First-principles data

According to HSE06, an O atom (bonded to 4 Hf at 2.05 to 2.27 Å; 2.6 Å from the defect's centre; 4.4 Å into the amorphous HfO2 from the interface) at an O vacancy (charge 0; 4.2 Å into the amorphous HfO2 from the interface) in a stack of HfO2 on (001)-oriented Si (remark: one small model of the interface) has an IAO atomic charge of oxygen in the electronic ground state of -0.74 e. According to HSE06, an O atom (bonded to 2 Ga at 1.90 to 2.06 Å, 1 Hf at 2.17 Å and 1 In at 2.29 Å; 0.9 Å into the amorphous InGa3Zn2O8 from the interface) in a stack of amorphous HfO2 on amorphous InGa3Zn2O8 (remark: one small model of the interface) has an IAO atomic charge of oxygen in the electronic ground state of -0.78 e. At the HSE06 level, an O atom (bonded to 2 Si at 1.63 to 1.64 Å with an angle of 132°; 2.5 Å from the defect's centre; 2.8 Å into the amorphous SiO2 from the interface) at an O vacancy (charge 0; 2.7 Å into the amorphous SiO2 from the interface) in a stack of SiO2/Si(001) (model 3) (remark: one small model of the interface) shows an IAO atomic charge of oxygen in the electronic ground state of -0.92 e. At the HSE06 level, an O atom (bonded to 2 Si at 1.59 to 1.67 Å with an angle of 138°; 1.6 Å from the defect's centre; 0.1 Å into the Si from the Si/SiO2 interface at the channel's lower face) at a Si dangling bond (backed by two Si and one O) (charge +1; 1.0 Å into the Si from the Si/SiO2 interface at the channel's lower face) in a stack of HfO2/SiO2 gate stack on Si(001) (remark: one small model of the interface) shows an IAO atomic charge of oxygen in the electronic ground state of -0.86 e. According to HSE06, an O atom (bonded to 1 H at 1.01 Å, 1 Ga at 1.97 Å and 2 In at 2.17 to 2.42 Å; bonded to the added H; 4.1 Å into the amorphous InGaZnO4 from the interface) at Sn on Ga's site with added H (charge +2; 3.1 Å into the amorphous InGaZnO4 from the interface) in a stack of all-amorphous SiO2-on-InGaZnO4 stack (remark: one small model of the interface) has an IAO atomic charge of oxygen in the electronic ground state of -0.72 e. According to HSE06, an O atom (bonded to 3 Al at 1.76 to 1.85 Å; 6.7 Å into the amorphous Al2O3 from the interface) in a stack of Al2O3 on Si(001) (remark: one small model of the interface) has an IAO atomic charge of oxygen in the electronic ground state of -0.90 e. At the HSE06 level, an O atom (bonded to 4 Al at 1.85 to 1.91 Å; 4.5 Å from the defect's centre; 3.5 Å into the amorphous Al2O3 from the interface) at an O vacancy (charge +2; 5.2 Å into the amorphous Al2O3 from the interface) in a stack of all-amorphous ZrO2-on-Al2O3 stack (remark: one small model of the interface; includes a wider rearrangement of the stack) shows an IAO atomic charge of oxygen in the electronic ground state of -0.86 e. At the HSE06 level, an O atom (bonded to 3 Al at 1.72 to 1.85 Å; 4.4 Å from the defect's centre; 5.1 Å into the amorphous Al2O3 from the interface at the Ga face (0001) of GaN) at an O vacancy (charge +2; 3.6 Å into the amorphous Al2O3 from the interface at the Ga face (0001) of GaN) in a stack of (0001) GaN capped with Al2O3 (remark: one small model of the interface; the glass has partly ordered; includes a wider rearrangement of the stack) shows an IAO atomic charge of oxygen in the electronic ground state of -0.92 e. At the HSE06 level, an O atom (bonded to 4 Hf at 2.11 to 2.53 Å; 4.5 Å from the defect's centre; 3.4 Å into the amorphous HfO2 from the interface) at an O vacancy (charge +2; 4.1 Å into the amorphous HfO2 from the interface) in a stack of all-amorphous HfO2-on-Al2O3 stack (remark: one small model of the interface) shows an IAO atomic charge of oxygen in the electronic ground state of -0.80 e. According to HSE06, an O atom (bonded to 2 Si at 1.62 to 1.64 Å with an angle of 135°; 5.5 Å from the defect's centre; 3.7 Å into the amorphous SiO2 from the interface) at an O vacancy (charge -1; spin moment 1 μB; 0.5 Å into the monoclinic HfO2 from the interface) in a stack of monoclinic HfO2(001) film on an amorphous SiO2 substrate (remark: one small model of the interface) has an IAO atomic charge of oxygen in the electronic ground state of -0.91 e. According to HSE06, an O atom (bonded to 2 Si at 1.63 Å with an angle of 130°; 5.9 Å into the amorphous SiO2 from the interface) in a stack of all-amorphous ZrO2-on-SiO2 stack (remark: one small model of the interface) has an IAO atomic charge of oxygen in the electronic ground state of -0.91 e. At the HSE06 level, an O atom (bonded to 2 Ga at 1.88 to 1.89 Å and 1 In at 2.07 Å; 1.1 Å into the amorphous InGa3Zn2O8 from the interface) in a stack of all-amorphous Al2O3-on-InGa3Zn2O8 stack (remark: one small model of the interface) shows an IAO atomic charge of oxygen in the electronic ground state of -0.81 e. According to HSE06, an O atom (bonded to 2 Si at 1.60 Å with an angle of 153°; 4.9 Å into the amorphous SiO2 from the interface) in a stack of SiO2 on diamond(111) (remark: one small model of the interface) has an IAO atomic charge of oxygen in the electronic ground state of -0.92 e. At the HSE06 level, an O atom (bonded to 1 Al at 1.81 Å and 3 Zn at 2.01 to 2.11 Å; 0.5 Å into the ZnO from the interface) in a stack of amorphous-Al2O3/ZnO(11-20) stack (remark: one small model of the interface) shows an IAO atomic charge of oxygen in the electronic ground state of -1.21 e. At the HSE06 level, an O atom (bonded to 3 Al at 1.77 to 1.90 Å; 1.6 Å into the amorphous Al2O3 from the interface) in a stack of Al2O3/As-terminated In0.5Ga0.5As(001) (remark: one small model of the interface; the alloy is an ordered stand-in) shows an IAO atomic charge of oxygen in the electronic ground state of -0.89 e. According to HSE06, an O atom (bonded to 4 Hf at 2.07 to 2.28 Å; 4.8 Å into the amorphous HfO2 from the interface at the Ga face (0001) of GaN) in a stack of (0001) GaN capped with HfO2 (remark: one small model of the interface) has an IAO atomic charge of oxygen in the electronic ground state of -0.76 e.